When a neutral boron vacancy (V_{B}) in triclinic In2AlBSb4 (space group #1) (32-atom cell, from the pure elements) is calculated with DFT (r2SCAN), the ΔEf is -1.16 eV.
We ran DFT (PBEsol) on a neutral Ir interstitial in Ir4Cu3O12 (space group Im-3) (38-atom cell, from the pure elements) and found that its ΔEf is 3.49 eV.
We ran r2SCAN+rVV10 on a neutral gallium antisite on the platinum site (Ga_{Pt}) in tetragonal PtNi2Ga (space group #119) (32-atom cell, from the pure elements) and found that its ΔEf is -0.03 eV.
We ran DFT (PBEsol) on a neutral As vacancy (site 2 of 7) in In3Al5PAs7 (space group Pm) (32-atom cell, from the pure elements) and found that its ΔEf is 3.05 eV.